DFT-PBEsol run on orthorhombic TaTiSi2 [Pmc2_1, orthorhombic], 2/2 SL finished: V/N = 14.7 Å3/atom
DFT-r2SCAN run on monoclinic lanthanum lutetium oxide [P2/m, monoclinic], 1/1 SL finished: formation energy per atom = -3.68 eV atom⁻¹
DFT (LDA) run on hexagonal CaFe2Ni3 [P6/mmm, hexagonal] (remark: doubtful: it includes the strain energy of another functional's geometry) finished: formation energy per atom = 0.03 eV atom⁻¹
DFT-r2SCAN run on tetragonal RuInSn [P4/mbm, tetragonal], 1/1 SL finished: V/N = 20.3 Å3/atom
HISS run on orthorhombic PrNi2In [Pmma, orthorhombic] finished: calculated Eg = 0.00 eV
DFT-PBEsol run on Y2Ni2Cu2ZnCd [Pm], 1 + 1 superlattice finished: V/N = 17.1 Å3/atom
MACE-MPA-0 (machine-learned potential) run on PdPtSi [P4/nmm] finished: stiffness matrix element C44 = 9.59 GPa, maximum zone-centre vibrational frequency of the computational cell = 457.4 cm-1, polycrystalline Poisson's ratio ν (Hill average) = 0.427
revTPSS run on LaBrClI [Pm], 3 + 3 superlattice (remark: doubtful) finished: me* = 3.18 m0
DFT-r2SCAN run on La2Au8InAg [P-4m2], 2 + 2 superlattice finished: density = 13.75 g/cm^3, average distance from each atom to its closest neighbor = 2.943 angstrom, lattice parameter a = 5.604 angstrom, unit-cell edge length c = 15.97 angstrom, average nearest-neighbor distance around Ag (CN = 16) = 3.312 angstrom, average nearest-neighbor distance around In (CN = 16) = 3.347 angstrom
DFT-PBEsol run on tetragonal LaZr2Pd2 [I4/mmm, tetragonal] finished: V/N = 22.8 Å3/atom
EV93 run on orthorhombic AgNi [Cmmm, orthorhombic] finished: DOS within ~0.4 eV of EF = 1.046 states/eV per atom, spin polarization ratio near the Fermi energy = -50.87 %, largest local magnetic moment (spin contribution) = 0.484 Bohr magnetons
DFT-HSE06 run on monoclinic Cu2AlGaO4 [P2/m, monoclinic], 1/1 SL finished: density = 5.703 g/cm^3, average distance from each atom to its closest neighbor = 1.879 angstrom, lattice parameter a = 5.063 angstrom, lattice parameter b = 2.916 angstrom, unit-cell edge length c = 5.921 angstrom, β (conventional cell) = 106.5 °
MACE-MPA-0 (machine-learned potential) run on Hf3Zr3FeSe2 [P-62m], 1 + 1 superlattice finished: formation energy per atom = -0.67 eV atom⁻¹
DFT-r2SCAN run on PbSnSe2, 2D slab, 2L, θ = 180°, Pb atop Sn (remark: doubtful) finished: work function Φ = 5.43 eV
MACE-MPA-0 (machine-learned potential) run on rhombohedral Hf4C2TeSe [R3m, rhombohedral], 1/1 SL finished: stiffness matrix element C44 = 95.30 GPa, polycrystalline Poisson's ratio ν (Hill average) = 0.267, longitudinal wave velocity of the polycrystalline aggregate = 4.952 km s⁻¹, shear sound speed (polycrystalline) = 2.793 km s⁻¹, θD^el = 362.7 K
DFT-r2SCAN run on tetragonal Pt2AgGa [P4/mmm, tetragonal] finished: V/N = 15.4 Å3/atom
DFT-PBEsol run on LaAuCuGaSn [Pma2], 2 + 2 superlattice finished: formation energy per atom = -0.59 eV atom⁻¹
PET-MAD-S 1.6 (machine-learned potential) run on monoclinic Pb3S2I2 [C2/m, monoclinic] finished: V/N = 35.8 Å3/atom
r2SCAN+rVV10 run on LiCoIrSi [P3m1], 3 + 3 superlattice finished: DOS within ~0.4 eV of EF = 0.400 states/eV per atom
r2SCAN+D3(BJ) run on rhombohedral NbSe2H [R3m, rhombohedral] finished: formation energy per atom = -0.88 eV atom⁻¹
DFT-r2SCAN run on trigonal NiPtO4 [P-3m1, trigonal], 1/1 SL (remark: doubtful: it includes the strain energy of another functional's geometry) finished: formation energy per atom = -0.62 eV atom⁻¹
r2SCAN0 run on trigonal InGaAs2 [P3m1, trigonal], 1/1 SL finished: calculated Eg = 1.36 eV; vs measured: Ga0.5In0.5As (alloy, F-43m): band gap 0.75 eV
PET-OMat-S (machine-learned potential) run on tetragonal NbMoN [P4/nmm, tetragonal] finished: formation energy per atom = -0.71 eV atom⁻¹
MACE-MPA-0 (machine-learned potential) run on tetragonal Fe3Co2Ir2Cu [P4/mmm, tetragonal], 2/2 SL finished: stiffness matrix element C44 = 135.7 GPa, polycrystalline Poisson's ratio ν (Hill average) = 0.383, longitudinal wave velocity of the polycrystalline aggregate = 4.723 km s⁻¹, shear sound speed (polycrystalline) = 2.060 km s⁻¹, θD^el = 297.3 K